WMoSi$_{4}$ in Cmmm was studied in r2SCAN (remark: doubtful), where its density of states N(E) averaged over approximately E$_{F}$ ± 0.2 eV equals 0.068 states/eV per atom.
A sheet of 6R-PbI2 in R-3m (1 layer) was studied in LDA, where its ΔH$_{f}$ equals -0.93 eV atom⁻¹.
Within PBEsol+D3, a neutral In vacancy ($\mathrm{V_{In}}$) (site 1 of 2) in In$_{2}$Ga$_{3}$AlSb$_{6}$ in P3m1 (supercell of 36 atoms) (remark: doubtful: the moment doesn't fit the electron count, so bands are partly filled on this k-mesh) is found to have a net spin magnetization integrated over the cell of 0.526 μB and a highest spin magnetic moment among all atomic sites of 0.047 μB.
Within PBE, Hf$_{2}$SiSn in P2$_{1}$/m (remark: doubtful: it includes the strain energy of another functional's geometry) is found to have a ΔH$_{f}$ of -0.48 eV atom⁻¹.
A sheet of In2Ga2S3Te in Cm (1 layer) was studied in PBE+D3(BJ), where its ΔH$_{f}$ equals -0.47 eV atom⁻¹.
Within r2SCAN, Zr substituting for Hf (site 1 of 2) in Hf3Ti2N5 in R-3m (16.7% Zr) is found to have a density of states N(E) averaged over approximately E$_{F}$ ± 0.4 eV of 0.362 states/eV per atom.
Within RPBE, Au at the Pb position ($\mathrm{Au_{Pb}}$) (site 1 of 2) in Pb$_{4}$SnSe$_{5}$ in C2/m (substitution level 1/12) (remark: doubtful: it includes the strain energy of another functional's geometry) is found to have an energy of substitution of 1.83 eV.
Within r2SCAN, the (100) surface of TiFeB2 in Pmn21 (9.1 Å film) (remark: not the ground state; doubtful: it includes the strain energy of another functional's geometry) is found to have a γ$_{surf}$ of 3.40 J m⁻².